Simulation summary

compound & symmetry & theory & remark & result & experimental value \\
\hline
hafnium triselenide & P21/m, monoclinic & r2SCAN meta-GGA & - & volume per atom 24.5 Å³ per atom & - \\
Ru2Si & Pnma & optB86b-vdW & - & crystal density 9.73 g/cm³; energy relative to competing phases 39 meV atom⁻¹; DOS(EF) 0.77 per eV per atom & density 9.75 g/cm³ (orthorhombic) \\
Ag2CdGeSe2Te2(130) & C2, monoclinic & r2SCAN meta-GGA & perhaps lowered by a distortion & surface energy per unit area 0.31 J/m2 & - \\
AgHf2 & I4/mmm, tetragonal & r2SCAN meta-GGA & - & crystal density 12.58 g/cm³; energy relative to competing phases -32 meV atom⁻¹; cohesive energy of the solid 5.30 eV atom⁻¹; DOS(EF) 0.37 per eV per atom & - \\